r2SCAN gives BiTlNaRb (11-20) (#160) (5.3-Å-thick slab) an ionization energy of 2.45 eV.

HSE06 gives Sn2BaTe3 (010) (#2) (20.9-Å-thick slab) an ionization energy of 5.47 eV.

AM05 predicts that pyrite-type ruthenium diselenide (001) (12.0-Å-thick slab) has an ionization energy of 4.82 eV.

LDA predicts that SnZnCs2Te4 (100) (#121) (13.5-Å-thick slab) has an ionization energy of 5.32 eV.

HSE06+D3 predicts that a nanosheet of Te2As2S (#166) (1 layer thick) has an ionization energy of 5.17 eV.

HSE06 predicts that AlGa2BAs4 (010) (#8) (7.7-Å-thick slab) has an ionization energy of 5.49 eV.

mBEEF predicts that IrAgCs2Cl6 (110) (#225) (14.2-Å-thick slab) has an ionization energy of 5.77 eV.

SCAN+rVV10 predicts that the (11-20) surface of SrLaAsS (R3m) (8.6 Å film) has an ionization energy of 3.86 eV.

r2SCAN predicts that a neutral Se vacancy (site 2 of 3) in a sheet of In4S2Se3Te (20-atom cell) (remark: doubtful) has an ionization energy of 6.24 eV.

HSE06 predicts that Nb2SnBaO8 (100) (#12) (9.0-Å-thick slab) has an ionization energy of 6.95 eV.

r2SCAN predicts that the (11-20) surface of MgHgI2 (R-3m) (8.2 Å film) (remark: doubtful: the cells may differ in a second way, such as a distortion that only some of them made, so their differences needn't come from the stated change) has an ionization energy of 5.55 eV.

r2SCAN+SOC gives Ca4PBr5 (010) (#12) (6.2-Å-thick slab) an ionization energy of 4.22 eV.

r2SCAN predicts that MgBaS2 (100) (#62) (10.7-Å-thick slab) has an ionization energy of 5.27 eV.

r2SCAN gives CaBaGe (100) (#62) (4.2-Å-thick slab) an ionization energy of 2.33 eV.

LDA predicts that CoCuK2H6 (11-20) (#164) (11.1-Å-thick slab) has an ionization energy of 3.43 eV.

r2SCAN predicts that PdK2S2 (100) (#71) (10.8-Å-thick slab) has an ionization energy of 2.90 eV.

r2SCAN+D3(BJ) predicts that the (010) surface of ScO2 (C2/m) (6.7 Å film) has an ionization energy of 4.97 eV.

LDA predicts that a nanosheet of VMg2I6 (#162) (2 ML) has an ionization energy of 4.89 eV.

GAM predicts that SnLiAs (10-11) (#166) (7.2-Å-thick slab) has an ionization energy of 3.60 eV.

HISS gives In2Ba3O4S2 (101) (#139) (8.4-Å-thick slab) an ionization energy of 5.51 eV.

LDA gives Al2MgGeN4 (100) (#121) (11.3-Å-thick slab) an ionization energy of 6.20 eV.

LDA gives the (100) surface of Cs2MoOCl5 (I4mm) (3.6 Å film) an ionization energy of 4.97 eV.

rVV10 gives a nanosheet of antimony trisulfide (#14) (1 layer thick) (remark: doubtful: it relaxed to a cell whose proportions differ from the given one's by over 8%) an ionization energy of 5.53 eV.

PBEsol predicts that the (100) surface of BaCrO4 (I41/amd) (7.8 Å film) has an ionization energy of 6.89 eV.

r2SCAN gives the (010) surface of Ba3Sc2Bi4 (C2/m) (7.4 Å film) an ionization energy of 3.48 eV.

HSE12 gives CdAg2SiS4 (100) (#121) (8.3-Å-thick slab) an ionization energy of 6.62 eV.

LDA predicts that Al4NP3 (11-20) (#160) (9.2-Å-thick slab) has an ionization energy of 5.67 eV.

HISS predicts that a (11-20) surface slab of AlSrSiH (thickness: approx. 8 Å) has an ionization energy of 4.35 eV.

r2SCAN predicts that In2CdGeAs4 (100) (#121) (9.0-Å-thick slab) has an ionization energy of 5.14 eV.

r2SCAN gives GaInPSb (100) (#25) (14.7-Å-thick slab) an ionization energy of 4.63 eV.

PBEsol gives strontium selenate (100) (#63) (11.2-Å-thick slab) an ionization energy of 7.52 eV.

vdW-DF2 predicts that a nanosheet of Pt3SeS5 (remark: doubtful) has an ionization energy of 6.41 eV.